Calculated properties

Q: What does rVV10 give for OsSe2Br12 in C2/m, No. 12?
A: The largest on-site spin moment is 1.246 μ_B.

Q: What does AM05 give for InCrGaF6 in C2?
A: The largest on-site spin moment is 3.713 μ_B.

Q: What does PBEsol give for La2FeAlO6 in C2/m (+2% biaxial strain in the (001) plane)?
A: The largest on-site spin moment is 3.960 μ_B, the strain energy Es is 9.170 meV per atom and the average of the two in-plane principal stresses (tension taken as positive) is 6.488 GPa.

Q: What does HSE06+D3(BJ) give for HfVPb3S10 in P3m1, No. 156?
A: The largest on-site spin moment is 1.271 μ_B.

Task: estimate the HSE06 result for U2RuGa8 in P4/mmm, No. 123 (uniaxial ε_[001] = +2.4%, ε⊥ = 0) (remark: not the ground state; doubtful).
Answer: largest on-site spin moment 2.386 μ_B, strain energy Es 5.715 meV per atom and uniaxial tensile stress (negative in compression) 3.981 GPa

Q: What does PBEsol give for FeBi2F8 in C2/m, No. 12 (+1.5% (001) biaxial strain)?
A: The largest on-site spin moment is 3.436 μ_B, the strain energy Es is 2.052 meV per atom and the average of the two in-plane principal stresses (tension taken as positive) is 1.489 GPa.

Task: estimate the TASK result for antifluorite potassium hexachlororhenate(IV) in Fm-3m, No. 225 (+1.5% strain applied along the [001] axis) (remark: not the ground state).
Answer: largest on-site spin moment 2.468 μ_B
In experiments on unstrained K2ReCl6 (Fm-3m), the ordered moment is 2.6 μB (for Re, neutron diffraction).

Task: estimate the LDA result for CoNi3Al2 in Pmmm, No. 47 (120° spiral magnetic order).
Answer: largest on-site spin moment 1.238 μ_B and E − E(parallel-spin start) -1.208 meV per Co atom